compound & symmetry & case & method & remark & result \\
\hline
Ag4Al3InMg2Sr2 & Cm, #8 & - & r2SCAN & - & volume 23.1 Å^3/atom \\
As3BGa4Sb2 & Cm, #8 & - & r2SCAN & - & hole effective mass (harmonic mean over directions) 0.113 m_0 \\
LaPbPd & P63mc, #186 & - & r2SCAN & without LO-TO splitting & maximum zone-center phonon frequency (no LO-TO splitting) 145 cm⁻¹ \\
MgSe5Zn4 & R3m, #160 & - & LDA & - & theoretical smallest valence-to-conduction band gap at the same k-point 1.390 eV \\
CuPS & Pnma, #62 & - & HSE06 & doubtful & theoretical smallest valence-to-conduction band gap at the same k-point 0.724 eV \\
CaNi3Al2 & P6/mmm & at 4 GPa & SevenNet-l3i5 (machine-learned potential) & without LO-TO splitting & maximum zone-center phonon frequency (no LO-TO splitting) 422 cm⁻¹ \\
HgMgTe2 & P3m1, #156 & 2 GPa & PBEsol & - & minimum optical phonon frequency ω_min at the Γ point (imaginary modes negative) 19.17 cm⁻¹; average lattice thermal conductivity at 300 K 1.085 W/mK; lattice thermal conductivity perpendicular to the c axis at 300 K 1.212 W/mK; lattice thermal conductivity κL along c at 300 K 0.831 W/mK; directionally averaged lattice thermal conductivity at 300 K without isotope scattering 1.088 W/mK \\
AsCaISr & R3m, #160 & - & HSE06 & - & volume 33.7 Å^3/atom \\
ScPt2Ga & I4/mmm & - & r2SCAN+SOC & - & density of states within about 0.2 eV of the Fermi energy 0.206 states/eV per atom; average Fermi velocity 3.225 10⁵ m/s \\
BeZnTe2 & P-4m2 & - & HSE06 & - & theoretical electronic band gap 2.56 eV \\
Mn3Si4 & I4/mmm, #139 & - & HSE06 & - & minimum optical phonon frequency ω_min at the Γ point (imaginary modes negative) -128.4 cm⁻¹ \\
Ti2WNi & Fm-3m & - & HSE06 & - & compression modulus 188 GPa \\
Co8Pd & I4/mmm, #139 & biaxially strained by +3% in the (001) plane, cell otherwise fixed & r2SCAN & - & theoretical electronic band gap 0.00 eV \\
Pb3S3TeZn & R3m, #160 & - & r2SCAN & - & volume 29.0 Å^3/atom \\
nickel monoboride & Cmcm, #63 & +4.5% [010]/[100] shear strain & HSE06 & - & minimum optical phonon frequency ω_min at the Γ point (imaginary modes negative) 201.6 cm⁻¹ \\
InPS3Se & P1, #1 & [001] axis strained uniaxially by +1.5% & PBEsol & - & volume 24.9 Å^3/atom \\
H4KPo4Rb3 & Imm2, #44 & - & LDA & - & volume 30.5 Å^3/atom \\
Hg2CuTi-type AlCoTi2 & - & - & LDA & - & magnetic moment per atom 0.50 Bohr magnetons per atom \\
K2CdSnS3Se & Cm & - & PBEsol & doubtful & hole effective mass (harmonic mean over directions) 1.563 m_0 \\
rutile hafnia & - & biaxially strained by +2% in the (001) plane, cell otherwise fixed & TM & - & strain-induced change in total energy 13.53 meV per atom; mean in-plane stress σ∥ (positive = tensile) 8.712 GPa \\
Bi2O6SnZn & R3, #146 & - & LDA+U & - & volume 12.7 Å^3/atom \\
CuYZn & Cmcm, #63 & using the YPdZn cell parameters & HSE06 & - & theoretical electronic band gap 0.00 eV \\
C4GePb2Si3 & I-4m2, #119 & - & MACE-MPA-0 (machine-learned potential) & doubtful: it relaxed to a cell whose proportions differ from the given one's by over 8%; without LO-TO splitting & maximum zone-center phonon frequency (no LO-TO splitting) 639 cm⁻¹ \\
Ca2LaO6Ta & C2/m, #12 & - & r2SCAN & without LO-TO splitting & maximum zone-center phonon frequency (no LO-TO splitting) 774 cm⁻¹ \\